{"formula": "W₃SeS₅", "sg": "Cm, No. 8", "xc": "HSE06+D3", "theoretical E_gap [eV]": 1.27}